Calculated properties

Compound & Case & Method & Remark & Result \\
\hline
methylated silica glass (SiCOH) with equal numbers of methyl groups and Si atoms (simulation cell Si22C22O33H66) & one CH4 molecule, most favorable site in one cell, center to nearest glass atom 2.48 Å before insertion, shortest contact after insertion 2.23 Å for H–H, no thermal motion & r2SCAN+rVV10 & the glass is a bond-switching model & net Bader charge on the molecule 0.01 e; length of the molecule's longest bond 1.092 Å; maximum displacement magnitude among the glass matrix atoms 0.47 Å; glass strain energy 0.04 eV \\
hydrogen-free a-SiOC containing 9 at.% carbon (Si42C10O64 cell) & one HF molecule, at the top of the barrier for crossing a ring of 9 Si and 9 O at one periodic cell's bottleneck, centred 2.42 Å from the nearest atom of the undisturbed structure, closest gas–glass contact H–O 1.57 Å & r2SCAN+rVV10 & the glass is a bond-switching model; for the intact gas, which may also react with the glass & net Bader charge on the molecule -0.04 e; internuclear distance of the molecule's bond 0.950 Å; maximum displacement magnitude among the glass matrix atoms 0.15 Å; glass strain energy 0.11 eV \\
SiO2 with an amorphous structure & one HCl molecule, most favorable site in one cell, center to nearest glass atom 3.03 Å before insertion, shortest contact after insertion 1.90 Å for H–O, no thermal motion & r2SCAN+rVV10 & a learned potential made the glass & net Bader charge on the molecule -0.01 e; internuclear distance of the molecule's bond 1.295 Å; maximum displacement magnitude among the glass matrix atoms 0.09 Å; glass strain energy 0.04 eV \\
Si30C10O55H30 model of organosilicate glass (SiCOH) with a methyl-to-silicon ratio of 1:3 & one Cl2 molecule, most favorable site in one cell, center to nearest glass atom 2.81 Å before insertion, shortest contact after insertion 2.78 Å for Cl–H, no thermal motion & r2SCAN+rVV10 & the glass is a bond-switching model & net Bader charge on the molecule -0.02 e; internuclear distance of the molecule's bond 1.995 Å; maximum displacement magnitude among the glass matrix atoms 0.13 Å; glass strain energy 0.01 eV \\
Si4O5N2 with an amorphous structure & one Cl2 molecule, transition state, bottleneck of one cell, ring atoms: 8 Si, 2 N and 6 O, center to nearest atom of unperturbed glass: 1.82 Å, shortest contact: 2.64 Å for Cl–O & r2SCAN+rVV10 & a learned potential made the glass; for the intact gas, which may also react with the glass & net Bader charge on the molecule -0.01 e; internuclear distance of the molecule's bond 1.966 Å; maximum displacement magnitude among the glass matrix atoms 0.76 Å; glass strain energy 1.21 eV \\
amorphous SiOCN with 11 at.% H (Si40O40N18C10H14 model) & one NO molecule, most favorable site in one cell, center to nearest glass atom 2.84 Å before insertion, shortest contact after insertion 2.57 Å for O–H, no thermal motion & r2SCAN+rVV10 & the glass is a bond-switching model; the search can miss sites where the gas takes an electron or reacts & net Bader charge on the molecule -0.02 e; integrated spin density on the molecule divided by the free-molecule value 0.99; internuclear distance of the molecule's bond 1.165 Å; maximum displacement magnitude among the glass matrix atoms 0.05 Å; glass strain energy 0.00 eV \\
amorphous H12Si108 (a-Si:H, 10 at.% H) & one H2O molecule, at one cell's bottleneck, in a ring of 10 Si atoms, centred 1.92 Å from the nearest atom of the undisturbed glass, closest contact O to Si 1.86 Å, at the transition state & r2SCAN+rVV10 & a learned potential made the glass; for the intact gas, which may also react with the glass; the gas is partly an ion, which semilocal DFT favours; a lower path may be missing & net Bader charge on the molecule -0.36 e; length of the molecule's longest bond 1.016 Å; maximum displacement magnitude among the glass matrix atoms 0.50 Å; glass strain energy 1.12 eV \\
porous OSG (SiCOH) network of composition Si27C18O45H54 with three Si atoms for every two methyl groups & one HCl molecule, most favorable site in one cell, center to nearest glass atom 3.01 Å before insertion, shortest contact after insertion 1.78 Å for H–O, no thermal motion & r2SCAN+rVV10 & the glass is a bond-switching model & net Bader charge on the molecule -0.04 e; internuclear distance of the molecule's bond 1.309 Å; maximum displacement magnitude among the glass matrix atoms 0.10 Å; glass strain energy 0.03 eV \\
borophosphosilicate glass with three B and two P to 14 Si (modelled as Si28B6P4O75) & one CH4 molecule, at one cell's bottleneck, in a ring of 7 Si, 1 B, 3 P and 11 O atoms, centred 2.22 Å from the nearest atom of the undisturbed glass, closest contact H to O 2.15 Å, at the transition state & r2SCAN+rVV10 & the glass is a bond-switching model & net Bader charge on the molecule 0.01 e; length of the molecule's longest bond 1.090 Å; maximum displacement magnitude among the glass matrix atoms 0.67 Å; glass strain energy 0.52 eV \\
amorphous Al3O3N & one H2O molecule, at one cell's lowest site, centred 1.88 Å from the nearest atom of the undisturbed glass, closest contact H to O 1.77 Å, at rest & r2SCAN+rVV10 & a learned potential made the glass; bonds of the glass change; for the intact gas, which may also react with the glass & net Bader charge on the molecule -0.08 e; length of the molecule's longest bond 0.991 Å; maximum displacement magnitude among the glass matrix atoms 0.65 Å; glass strain energy 0.92 eV \\
hydrogenated amorphous silicon carbonitride (SiCN:H) with 39% H (modelled as Si36N22C28H54) & one H2 molecule, at one cell's bottleneck, in a ring of 13 Si, 10 C and 3 N atoms, centred 1.99 Å from the nearest atom of the undisturbed glass, closest contact H to H 2.13 Å, at the transition state & r2SCAN+rVV10 & the glass is a bond-switching model & net Bader charge on the molecule -0.01 e; internuclear distance of the molecule's bond 0.740 Å; maximum displacement magnitude among the glass matrix atoms 0.49 Å; glass strain energy 0.07 eV \\
amorphous hydrogenated silicon carbide (a-SiC:H) containing 42 at.% hydrogen (Si40C44H60 model) & one HF molecule, at one cell's bottleneck, in a ring of 9 Si and 9 C atoms, centred 1.58 Å from the nearest atom of the undisturbed glass, closest contact H to H 1.51 Å, at the transition state & r2SCAN+rVV10 & the glass is a bond-switching model & net Bader charge on the molecule -0.08 e; internuclear distance of the molecule's bond 0.956 Å; maximum displacement magnitude among the glass matrix atoms 0.66 Å; glass strain energy 0.46 eV \\
Si32P4O74 supercell representing PSG with Si/P = 8 & one HCl molecule, most favorable site in one cell, center to nearest glass atom 2.96 Å before insertion, shortest contact after insertion 1.76 Å for H–O, no thermal motion & r2SCAN+rVV10 & the glass is a bond-switching model; for the intact gas, which may also react with the glass & net Bader charge on the molecule -0.03 e; internuclear distance of the molecule's bond 1.323 Å; maximum displacement magnitude among the glass matrix atoms 0.69 Å; glass strain energy 0.10 eV \\
bridged organosilica glass (SiCOH) with 25% CH2 and 75% O bridges (simulated as Si32C16O48H32) & one triplet O2 molecule, at one cell's bottleneck, in a ring of 8 Si, 2 C and 6 O atoms, centred 2.11 Å from the nearest atom of the undisturbed glass, closest contact O to H 2.23 Å, at the transition state & r2SCAN+rVV10 & the glass is a bond-switching model; the search can miss sites where the gas takes an electron or reacts & net Bader charge on the molecule -0.04 e; integrated spin density on the molecule divided by the free-molecule value 0.98; internuclear distance of the molecule's bond 1.223 Å; maximum displacement magnitude among the glass matrix atoms 0.45 Å; glass strain energy 0.22 eV \\
a-SiCN:H with 21 at.% H (modeled as Si46N32C26H28) & one CH4 molecule, most favorable site in one cell, center to nearest glass atom 2.19 Å before insertion, shortest contact after insertion 2.01 Å for H–H, no thermal motion & r2SCAN+rVV10 & the glass is a bond-switching model; for the intact gas, which may also react with the glass & net Bader charge on the molecule -0.01 e; length of the molecule's longest bond 1.097 Å; maximum displacement magnitude among the glass matrix atoms 0.06 Å; glass strain energy 0.01 eV \\